Relaxed structures from a DFT study of MgCp2 adsorbed on AlN(0001), with NH2 on three in four of the top Al atoms and NH3 on the rest

They can include metastable forms and reference structures, such as a clean host or a free molecule. Learned potentials proposed many of the starting structures, and made any amorphous part.

A slab (Al48C10H46MgN60), relaxed in r2SCAN+rVV10 with the first 57 atoms held:
165
Lattice="10.7517 0 0 -5.3759 9.3113 0 0 0 33" pbc="T T F"
H 1.787 0.009 5
H -0.886 1.552 5
H 1.786 3.095 5
H 7.163 3.113 5
H 4.49 4.656 5
H 1.787 6.216 5
H 7.163 6.199 5
H -0.885 7.759 5
H 1.787 9.303 5
N 7.169 0.002 6.022
N 4.48 1.552 6.023
N 9.854 1.552 6.022
N 1.793 3.106 6.022
N 7.169 3.103 6.022
N -0.896 4.656 6.023
N 4.478 4.656 6.022
N -3.583 6.209 6.023
N 1.793 6.206 6.022
N -0.897 7.76 6.023
N 4.48 7.759 6.023
N -3.583 9.31 6.023
Al 3.621 0.063 6.587
Al 0.896 1.552 6.617
Al 6.199 1.552 6.587
Al 3.62 3.041 6.587
Al -1.755 3.167 6.587
Al 0.823 4.656 6.587
Al 6.272 4.656 6.617
Al -1.755 6.144 6.587
Al 3.62 6.271 6.587
Al 0.896 7.76 6.617
Al 6.199 7.759 6.587
Al 3.621 9.248 6.587
N 3.584 0 8.482
N 8.96 0 8.482
N 0.896 1.552 8.482
N 6.272 1.552 8.482
N -1.792 3.104 8.482
N 3.584 3.104 8.482
N 0.896 4.656 8.482
N 6.272 4.656 8.482
N -1.792 6.207 8.482
N 3.584 6.207 8.482
N -4.48 7.759 8.482
N 0.896 7.759 8.482
Al 1.792 0 9.07
Al 7.168 0 9.07
Al -0.896 1.552 9.07
Al 4.48 1.552 9.07
Al 1.792 3.104 9.07
Al 7.168 3.104 9.07
Al -0.896 4.656 9.07
Al 4.48 4.656 9.07
Al -3.584 6.207 9.07
Al 1.792 6.207 9.07
Al -0.896 7.759 9.07
Al 4.48 7.759 9.07
N 1.789 0.006 10.948
N 1.788 3.099 10.948
N 4.485 4.654 10.949
N 1.791 6.213 10.947
N 7.164 6.202 10.947
N -0.89 7.76 10.947
N 7.166 -0.001 10.954
N -0.894 1.55 10.954
N 4.482 1.553 10.957
N 7.168 3.106 10.954
N -0.896 4.653 10.957
N 4.478 7.761 10.957
Al 8.956 0.003 11.572
Al 0.894 1.553 11.584
Al 6.277 1.554 11.572
Al 3.579 3.108 11.56
Al 8.958 3.097 11.57
Al 0.904 4.658 11.557
Al 6.272 4.653 11.584
Al -1.796 6.213 11.552
Al 3.583 6.201 11.56
Al -4.474 7.76 11.556
Al 0.898 7.761 11.582
Al -1.795 9.307 11.556
N 3.573 3.108 13.44
N 0.906 4.663 13.434
N -1.796 6.215 13.426
N 3.587 6.197 13.439
N -4.472 7.759 13.432
N -1.797 9.307 13.432
N 0.892 1.554 13.465
N 6.272 1.56 13.461
N -1.786 3.098 13.457
N 6.272 4.651 13.465
N 0.899 7.761 13.462
N 3.578 9.308 13.461
Al 4.468 1.551 13.978
Al -0.893 4.668 13.962
Al 4.489 7.751 13.977
Al 7.157 0.002 14.092
Al 9.858 1.542 14.096
Al 1.781 3.107 14.073
Al 7.176 3.111 14.096
Al 4.483 4.646 14.075
Al -3.583 6.209 14.07
Al 1.799 6.215 14.071
Al -0.9 7.758 14.066
Al -3.583 9.31 14.072
N 7.025 0.046 15.937
N 1.826 0.055 15.932
N 9.885 1.41 15.941
N 4.375 1.563 15.916
N 1.679 3.146 15.938
N 7.277 3.203 15.942
N 4.504 4.542 15.937
N -0.829 4.739 15.891
N 7.113 6.211 15.931
N 1.88 6.284 15.933
N -0.864 7.705 15.927
N 4.528 7.664 15.915
H 0.941 0.466 16.233
H 3.488 1.099 16.194
H 4.398 2.549 16.23
H 0.02 4.229 16.193
H 7.203 5.239 16.231
H -0.787 5.736 16.178
H 5.373 7.128 16.193
H 3.663 7.186 16.222
H -0.059 8.268 16.207
H 5.164 1.04 16.299
H 1.639 2.211 16.331
H -1.668 4.31 16.285
H 5.331 4.975 16.334
H 1.093 6.785 16.333
H 4.584 8.606 16.305
H 7.148 0.941 16.391
H 9.054 1.069 16.403
H 7.987 2.664 16.416
H 2.501 3.548 16.375
H 3.741 5.042 16.38
H 1.825 5.373 16.377
H -2.853 6.672 16.374
H -1.644 8.163 16.384
H -3.543 8.463 16.39
H -0.425 2.099 16.535
H 6.457 3.26 16.531
H 2.038 8.637 16.531
H 0.311 3.844 18.342
H -1.935 5.365 18.409
H 2.558 7.064 18.418
H 0.364 8.618 18.441
C -0.217 4.18 19.224
C -1.391 4.979 19.259
C 2.048 7.429 19.299
C 0.885 8.243 19.31
Mg 0.325 6.197 20.241
C 0.158 3.898 20.563
C -1.737 5.188 20.619
C 2.405 7.159 20.645
C 0.525 8.474 20.662
H 1.005 3.302 20.869
H -2.589 5.748 20.975
H 3.251 6.572 20.97
H -0.308 9.07 21.004
C -0.78 4.521 21.424
C 1.464 7.804 21.486
H -0.775 4.481 22.503
H 1.472 7.8 22.567
